compound, symmetry, method, states at the Fermi level [per eV per atom]
Th2GeSe, "R-3m, No. 166", r2SCAN+rVV10, 0.62
MgAuAl2, "Cmcm, No. 63", r2SCAN meta-GGA, 0.31
ScCoRu2C, "P4/mmm, No. 123", r2SCAN meta-GGA, 0.40
Ta2RuPt, "I4/mmm, No. 139", r2SCAN meta-GGA, 0.61
BaPt3GeSb, Cmcm, r2SCAN meta-GGA, 0.37
K2U2HfSe6, "C2/m, No. 12", r2SCAN+rVV10, 0.046
LaCu2Sb2, "Cmcm, No. 63", r2SCAN meta-GGA, 0.25
Ni4Cu2Zn, "C2/m, No. 12", r2SCAN meta-GGA, 0.72